Calculations on Ca2GaGeP (space group P21/m) with r²SCAN+rVV10 yield a bulk modulus of 44 GPa. With r²SCAN shifted to the HSE06 gap, we obtain for orthorhombic RbNpO2(CO3) (space group No. 31) an onset of direct absorption at 1 per μm of 4.07 eV, a calculated onset above band gap of 0.10 eV, an onset of direct absorption at 10 per μm of 7.24 eV, a direct absorption at 589 nm of 0.00 per μm and an efficiency of an ideal solar cell 0.5 μm thick by direct absorption of 0.0 %. Calculations on rhombohedral AlTiV2O6 (space group No. 146) with HSE06 yield a calculated band gap of 1.37 eV. With r2SCAN, we obtain for triclinic CuCd2(PO4)2 (space group No. 2) a net moment of 0.00 μB/atom.